Pd$_{3}$IrY$_{4}$ in Pmm2, no. 25; r²SCAN; Bader partial charge averaged over Y sites: 1.66 e; Bader partial charge averaged over Ir sites: -2.01 e; Bader partial charge averaged over Pd sites: -1.54 e
Ni$_{2}$CuS$_{3}$ in Fdd2, no. 43; r²SCAN; Bader partial charge averaged over Cu sites: 0.62 e; Bader partial charge averaged over Ni sites: 0.68 e; Bader partial charge averaged over S sites: -0.66 e